Simulation summary

Compound, Symmetry, Case, Method, Net moment [μB per atom]
Co8MoNb2Ta, "P-4m2, #115", -, TPSS, 0.3
Mn3CdSe4, "P3m1, #156", biaxially strained by +1.6% in the (0001) plane, optB86b-vdW+U, 1.9